DFT results

Formula; Space group; System; Method; Result
ZnCdSn2P3As; P1; +1% biaxial strain in the (001) plane; r2SCAN; volume 25 Å³ per atom
Ag4 Ni1; I4/m; -; PBEsol; bulk modulus 135 GPa
Bi1 In4; P-3m1; -; BEEF-vdW; volume 30 Å³ per atom
Be1 Hg2 S1 Te2; P63mc; -; PBEsol; volume 27 Å³ per atom